Calculated properties

free monolayer of h-BN, one impact of a neutral 25 eV Ar atom, incident along the normal, aimed at a point 0.1 Å from the highest B atom, on a line that passes 0.10 Å from B at the top and 1.38 Å from N at the top, slab at 0 K, depths below the host's highest atom, negative above it
functional: r2SCAN molecular dynamics
remark: one trajectory, not a mean
kinetic energy of the projectile at t = 1.2 fs: 25.03 eV
kinetic energy of the projectile at t = 7.1 fs: 24.88 eV
kinetic energy of the projectile at t = 13 fs: 23.56 eV
kinetic energy of the projectile at t = 19.1 fs: 17.65 eV
kinetic energy of the projectile at t = 24.4 fs: 6.84 eV
kinetic energy of the projectile at t = 32.8 fs: 0.33 eV

bare C54-TiSi2(001), Cl atom (in Cl4W; bonded to W, and to Ti of the surface; one of 4 alike) of reacted WCl5 (split into Cl4W (on Si and Ti) and Cl (on Ti)), coverage 0.64 per nm²
functional: RPBE ΔSCF on r2SCAN+rVV10 geometries
remark: its lab check passed, but had no case like this; the thin slab distorts; the surface is metastable, as it has a lower form; other products may be lower
BE(Cl 2p3/2) relative to the Fermi edge with single-line experimental calibration: 198.91 eV

aqueous cleavage of the In-O bond of In(OH)2(H2O)-OZn(OH)(H2O)2 (a cluster model of an oxide of In, Ga, Zn or Sn, such as IGZO or ITO) by H2O2 (keeping its O-O bond), 3 further explicit waters, etchant at 1 mol/L, a path on which the metal first binds the new group
functional: ωB97M-V/SMD//B3LYP-D4
remark: this method missed its lab check; the metal has fewer neighbors than in many solids, so may react far more easily than its film; the metal may hold too few waters; ωB97M-V's barriers on metals are below measured ones; forms with a further bridge, which can be much lower, were left out
Gibbs energy of activation at 25 °C taken as the largest increase from the reactants or any preceding minimum: 30.9 kJ/mol
decadic logarithm of the Eyring–Polanyi rate per bond in s⁻¹ at 25 °C with etchant at 1 mol dm⁻³: 7.4

cadmium-doped c-BN (F-43m) (Cd on 1.56% of B sites, 1.3×10²¹ Cd atoms per cm³), periodic array of neutral dopants, at the undoped r2SCAN lattice, no spin-orbit coupling
functional: r2SCAN
remark: not checked against measurements
total magnetic moment per dopant: 1 μ_B
Cd magnetic moment: 0.14 μ_B
magnetic moment on the ligands of Cd: 0.46 μ_B

gas-phase ligand exchange between SiF3CH2CH3 and Zn(C2H5)2 to form SiF2(CH2CH3)2 and Zn(C2H5)F
functional: CCSD(T)//ωB97X-D3(BJ)
remark: not checked against measurements
ΔH of reaction at 298 K: 44.7 kJ/mol

H loss from SiH2F* to give SiHF* and H* on the Si-terminated (210) facet of HfSi (axis convention b < c < a)
functional: RPBE//rev-vdW-DF2
remark: not checked against measurements
reaction energy at infinite separation of the adsorbed species: 0.21 eV

gaseous Ga(vinyl)3, name: trivinylgallium
functional: G0W0@ωB97X-D3(BJ)//ωB97X-D3(BJ)
remark: not checked against measurements
binding energy of occupied level 8, counted from the highest, with levels of like energy grouped: 15.9 eV
binding energy of occupied level 9, counted from the highest, with levels of like energy grouped: 18.7 eV
binding energy of occupied level 10, counted from the highest, with levels of like energy grouped: 18.8 eV
binding energy of occupied level 11, counted from the highest, with levels of like energy grouped: 23.9 eV
binding energy of occupied level 12, counted from the highest, with levels of like energy grouped: 25.4 eV
binding energy of occupied level 13, counted from the highest, with levels of like energy grouped: 25.5 eV

β-Si3N4(0001) termination carrying 6.0 OH + 6.0 NH per nm², N atom (in C16H40N4Ta, which has no bond to the surface; bonded to C and Ta) of reacted Ta(NtBu)(NEt2)3 (turned into C16H40N4Ta (with H from the slab, with no bond to the surface)), coverage 0.67 per nm²
functional: r2SCAN ΔSCF on r2SCAN+rVV10 geometries
remark: not checked against measurements; the surface is metastable, as it has a lower form; other products may be lower
core-level N 1s binding-energy shift (relative to N bonded to C and Ta in gaseous Ta(NtBu)(NEt2)3): 1.28 eV
initial-state part of the N 1s shift (relative to N bonded to C and Ta in gaseous Ta(NtBu)(NEt2)3): 1.89 eV
final-state (screening) part of the N 1s shift (relative to N bonded to C and Ta in gaseous Ta(NtBu)(NEt2)3): -0.61 eV